Calculated properties

At the PBEsol level, WCo3 [#166] shows a DOS within ~0.4 eV of E_F of 0.833 states/eV per atom, a spin polarization P close to the Fermi level of -5.27 % and a largest on-site spin moment of 0.261 μ_B.
According to GFN1-xTB (tight binding), Nb2MoWSe8 [Pm] (-1% biaxial strain in the (001) plane) (remark: doubtful: it relaxed to a cell whose proportions differ from the given one's by over 8%) has a DOS within ~0.4 eV of E_F of 0.606 states/eV per atom, an energy relative to the unstrained structure of 1.319 meV per atom and an avg. in-plane stress (+ = tension) of -1.485 GPa.
According to rev-vdW-DF2, Sn5S6Te4 [#156] (+1.6% (0001) biaxial strain, out-of-plane dimension fixed) has a DOS within ~0.4 eV of E_F of 0.384 states/eV per atom and an avg. in-plane stress (+ = tension) of 1.499 GPa.
According to HSE06, Sn2GeC5 [Imm2] has a DOS within ~0.4 eV of E_F of 0.177 states/eV per atom.
According to r2SCAN, TiCr2Ag9 [P4/mmm] (on the lattice of TiCr2Pt9) has a DOS within ~0.4 eV of E_F of 0.468 states/eV per atom, a spin polarization P close to the Fermi level of 10.91 %, a modulus of rigidity (Hill average) of 43.55 GPa, an aggregate Young's modulus Y (VRH) of 122.1 GPa, an elastic stiffness constant C11 of 231.7 GPa and an elastic stiffness constant C12 of 195.4 GPa.
According to vdW-DF3-opt2, Pb4Hg2Se5Te [#164] has a DOS within ~0.4 eV of E_F of 0.233 states/eV per atom.
According to WC, Ni12AlBi3 [#123] has a DOS within ~0.4 eV of E_F of 0.758 states/eV per atom.
At the LDA level, V3Cr4 [#148] (P = 7.5 GPa) shows a DOS within ~0.4 eV of E_F of 0.832 states/eV per atom.
According to MVS, Ru3Cd7 [Im-3m] has a DOS within ~0.4 eV of E_F of 0.639 states/eV per atom.
According to rVV10, C14H4Te12 [#2] (P = 4.5 GPa) has a DOS within ~0.4 eV of E_F of 0.139 states/eV per atom.
According to r2SCAN+rVV10, Ba3La6CoCu2 [#162] (P-31m atomic arrangement with 67% mixed pairs) has a DOS within ~0.4 eV of E_F of 1.456 states/eV per atom.
According to PBEsol, RhMnNi2Se8 [#12] (P = 1 GPa) (remark: not the ground state) has a DOS within ~0.4 eV of E_F of 0.451 states/eV per atom, a spin polarization P close to the Fermi level of -3.70 % and a largest on-site spin moment of 3.260 μ_B.
According to HSE06, Nb4WCr3N4 [#38] (under uniaxial strain of +1% in the [100] direction) has a DOS within ~0.4 eV of E_F of 0.273 states/eV per atom, an energy relative to the unstrained structure of 1.872 meV per atom and a uniaxial stress σ (positive in tension) of 5.051 GPa.
At the SG4 level, Co6LiZnGa4 [#139] shows a DOS within ~0.4 eV of E_F of 0.896 states/eV per atom.
At the r2SCAN level, Cr2HfZr2S8 [C2/m] shows a DOS within ~0.4 eV of E_F of 0.199 states/eV per atom, a spin polarization P close to the Fermi level of 63.11 % and a largest on-site spin moment of 3.605 μ_B.
At the PBEsol level, TiCo6Ge6 [P6/mmm] shows a DOS within ~0.4 eV of E_F of 0.790 states/eV per atom.
According to PBEsol, Ti2TaAlIr4Pt8 [#42] (at the lattice parameters of Ti2TaAlIr4Co8) has a DOS within ~0.4 eV of E_F of 0.370 states/eV per atom.
According to PBEsol, BAl6N6Sb [#160] has a DOS within ~0.4 eV of E_F of 0.069 states/eV per atom.
According to MS-PBEl, In4NP2Sb [#156] (P3m1 atomic arrangement with 10% mixed pairs) has a DOS within ~0.4 eV of E_F of 0.099 states/eV per atom.
According to r2SCAN, WCrNi6 [Pmm2] (+2% uniaxial strain along [010]) has a DOS within ~0.4 eV of E_F of 0.858 states/eV per atom and a largest on-site spin moment of 2.694 μ_B.
According to r2SCAN, Mn7Ga2O6 [#12] has a DOS within ~0.4 eV of E_F of 0.360 states/eV per atom, a spin polarization P close to the Fermi level of 39.48 % and a largest on-site spin moment of 3.953 μ_B.
According to HSE12s, UPdSb2 [#129] has a DOS within ~0.4 eV of E_F of 0.364 states/eV per atom and a largest on-site spin moment of 1.986 μ_B.
According to HSE06, HfIrSi [Pnma] has a DOS within ~0.4 eV of E_F of 0.408 states/eV per atom, a modulus of rigidity (Hill average) of 125.1 GPa, an aggregate Young's modulus Y (VRH) of 317.9 GPa, an isotropic Poisson ratio (VRH) of 0.270, an isotropic aggregate V_P of 5.306 km/s and a transverse acoustic velocity v_T in polycrystalline form of 2.978 km/s.
At the r2SCAN+rVV10 level, CdSn2S3 [#139] (I4mm ordered phase) shows a DOS within ~0.4 eV of E_F of 0.063 states/eV per atom and an energy relative to the I4/mmm ordering of 0.000 meV per atom.
At the v2-sregTM level, NbWS2Se2 [#6] (+1.6% (001) biaxial strain) shows a DOS within ~0.4 eV of E_F of 0.364 states/eV per atom.
At the HSE06 level, CaCoNiSi2 [Imma] shows a DOS within ~0.4 eV of E_F of 0.340 states/eV per atom.
At the PBEsol level, Ta5CoRu5Pt [#44] (strained +2.25% in shear between [010] and [001]) shows a DOS within ~0.4 eV of E_F of 0.775 states/eV per atom, an energy relative to the unstrained structure of 2.350 meV per atom and a stress in shear of 2.340 GPa.
At the HLE17 level, W2Re3S6Se4 [#8] (P = 4 GPa) shows a DOS within ~0.4 eV of E_F of 0.374 states/eV per atom.
At the WC level, Ni3Au6Sn2Bi [#156] shows a DOS within ~0.4 eV of E_F of 0.527 states/eV per atom.
According to HSEsol, Li7Mg5Ni4Ag2 [#8] (+0.5% (001) biaxial strain) has a DOS within ~0.4 eV of E_F of 0.317 states/eV per atom.
According to LDA, Hf5Al4 [#193] has a DOS within ~0.4 eV of E_F of 0.836 states/eV per atom.
At the vdW-DF-C09 level, Ti5CrMn6 [#71] (P = 10 GPa) shows a DOS within ~0.4 eV of E_F of 0.873 states/eV per atom.